Relaxed structures from a DFT study of the gas-phase protolysis Rh(CH3O)Cl2 + CH3OH → Rh(CH3O)2Cl + HCl

They can include metastable forms and fragments. Learned potentials proposed many of the starting structures.

The reactants' complex (2 C, 2 Cl, 7 H, 2 O and 1 Rh atoms, singlet), relaxed in ωB97X-D3(BJ):
14
pbc="F F F"
Rh 0.242 -0.307 1.221
C -2.428 0.087 0.377
H -3.121 -0.168 -0.442
H -2.259 1.177 0.376
H -2.864 -0.209 1.343
O -1.218 -0.609 0.12
Cl -0.659 -0.103 3.242
Cl 1.085 1.725 1.175
C 2.216 -0.105 -1.284
H 3.053 -0.052 -0.577
H 2.53 -0.641 -2.192
H 1.887 0.916 -1.525
O 1.168 -0.848 -0.64
H 0.369 -0.863 -1.193
